Computed values

At the r2SCAN level, FeCo3Ni2 (P-1) shows a ρ of 8.914 g/cm³, a mean nearest-neighbour distance of 2.442 angstrom, an a of 4.946 angstrom, a unit-cell edge length b of 5.541 angstrom, a c-axis lattice parameter of 5.568 angstrom and an average distance d_avg from Co to the 12 nearest atoms of 2.486 angstrom. According to TM, BiLa2SbO4Te2 (Amm2) has a harmonic mean of the directional hole effective masses of 0.842 m₀. According to r2SCAN+SOC, GaIn2Sc2N5 (C2/m) has a formation energy per atom of -0.83 eV per atom. At the HSEsol level, Cd5MgHg2Te8 (Pm) (remark: doubtful: it includes the strain energy of another functional's geometry) shows an energy of mixing ΔE_mix (reference states: HgCd3Te4 and HgMg3Te4, both in space group R3m) of 0.244 meV/atom. At the PBEsol level, the (111) surface of Pd2Ni6N (Fm-3m) (8.4 Å film) shows a density of electronic states g(E) within roughly 0.2 eV on either side of the Fermi level of 1.431 states/eV per atom. According to r2SCAN, Ta2Zr4SiC4 (C2/m) has a density of electronic states g(E) within roughly 0.4 eV on either side of the Fermi level of 0.315 states/eV per atom, a Hill shear modulus of 121.6 GPa, an E_VRH of 298.4 GPa, an energy of mixing ΔE_mix (reference states: Zr4Ta2C5 and Zr4Ta2Si5, both in space group C2/m) of 168.9 meV/atom, a ν (Hill average) of 0.227 and a polycrystalline longitudinal sound velocity of 6.447 km s⁻¹. At the DD-RSH-CAM level, silicon on the germanium site (Si_Ge) in pyroxene ZnCaGe2O6 (substitution level 1/8) shows a theoretical largest spacing between adjacent energy levels near the Fermi level of 6.613 eV and a theoretical ε(lowest unoccupied) − ε(highest occupied) of 6.613 eV. According to HSE06, cobalt on the platinum site (Co_Pt) (next to 4 Cu and 8 Pt) in CuPt6Sb (P4/mmm) (substitution level 1/24) has a density of electronic states g(E) within roughly 0.4 eV on either side of the Fermi level of 0.435 states/eV per atom, a spin polarization around the Fermi energy of 3.48 % and a maximum local spin moment of 2.522 Bohr magnetons. According to HSE06, the (110) face of InIr4Y5 (P4/mmm) (4.7 Å thick film) (remark: doubtful: it includes the strain energy of another functional's geometry) has a surface formation energy of 1.17 J m⁻². According to PBEsol, the (11-20) face of TlYSSe (P6_3mc) (8.0 Å thick film) has an IP of 4.57 eV. At the PBEsol level, Ta2CrZrC4 (C2/m) (remark: doubtful: it relaxed to a cell whose proportions differ from the given one's by over 8%) shows a magnetic moment of 0.24 Bohr magnetons per atom. At the PET-MAD-S 1.6 (machine-learned potential) level, cadmium on the aluminum site (Cd_Al) in AlNi2Nb (P6_3/mmc) (substitution level 1/8) shows a ΔE_sub of 1.96 eV.